Compound  Case  Functional  Remark  Calculated doped-minus-undoped band gap difference using the host-like band edges [eV]
Si3Ge (P-4m2) with Sb on 1.04% of the Si sites (3.8×10²⁰ cm⁻³)  ordered alloy, periodic array of neutral dopants, site beside 2 Si and 2 Ge, at the undoped r2SCAN lattice, site symmetry mm2, no spin-orbit coupling  TASK on r2SCAN geometries  the same calculation in HSE06 missed its lab check; another form is close in energy, and other methods may prefer it  -0.030
hexagonal ZnO (P63mc) with P substituting for 6.25% of the Zn atoms (2.6×10²¹ cm⁻³)  periodic array of neutral dopants, undoped r2SCAN lattice, site symmetry m, no SOC  LAK on r2SCAN geometries  the same calculation in HSE06 missed its lab check  0.557
Zn₂SnO₄ (P₄₁₂₂) with Ti at 1.5×10²¹ cm⁻³ on 6.25% of Zn sites  periodically repeated neutral dopants, site with 6 O neighbors and point symmetry 2, r2SCAN lattice constants of the pristine host, no SOC  DFT-r2SCAN  the same calculation in HSE06 missed its lab check  0.086
AlSb (F-43m) with Si on 1.56% of the Sb sites (2.7×10²⁰ cm⁻³)  periodic array of neutral dopants, at the undoped r2SCAN+rVV10 lattice, no spin-orbit coupling  LAK on r2SCAN geometries  the same calculation in HSE06 missed its lab check  -0.017
Cl-doped 2H-WSe₂ (P63/mmc) with 1% of Se sites substituted (3.2×10²⁰ cm⁻³)  bulk layered material, ordered neutral dopants, lattice constants fixed at pristine r2SCAN+rVV10 values, SOC neglected  r2SCAN on r2SCAN+rVV10 geometries  the same calculation in HSE06 missed its lab check  -0.026
P-4m2 InAlP₂ doped with 1.4×10^21 cm^-3 Se on P sites (6.25% substitution)  chemically ordered alloy, periodic neutral impurities, r2SCAN lattice of the undoped host, spin-orbit coupling neglected  LAK on r2SCAN geometries  the same calculation in HSE06 missed its lab check  0.024